First-principles data

| compound | case | method | remark | NQCC C_Q for ¹⁷O [MHz] |
|---|---|---|---|---|
| InGaZnO₄ in a low-density amorphous state at 5.53 g/cm³ | O atom (bonded to 1 In, 1 Ga and 1 Zn; 3.79 Å from the defect) at an O vacancy (charge 0; the missing O was bonded to 2 In, 1 Ga and 1 Zn; nearest metals Ga at 1.4 Å, Zn at 1.6 Å, In at 2.5 Å, In at 2.9 Å and Ga at 3.1 Å) | LAK on r²SCAN geometries | such values missed their lab check; a learned potential made the glass | 5.55 |